First-principles data

formula  space group  functional  average In-site bond length (8 nearest neighbors) [Å]
LaAu$_{3}$InAl  No. 10  DFT (PBE)  2.902